Q: What does PBE+U give for monoclinic double perovskite strontium gadolinium tantalate?
A: The unit-cell edge length a is 5.875 Å, the cell parameter along the b axis is 5.988 Å, the unit cell dimension c is 10.20 Å and the β angle of the conventional unit cell is 124.9 degrees.

Q: What does DFT-PBEsol give for In4PAs2Sb (Pmm2) ((001) in-plane biaxial strain of +1.2%)?
A: The unit-cell edge length a is 4.393 Å, the cell parameter along the b axis is 8.822 Å, the unit cell dimension c is 6.044 Å, the density ρ is 5.402 g/cm^3, the average distance from each atom to its closest neighbor is 2.627 Å and the shortest In nearest-neighbour distance is 2.557 Å.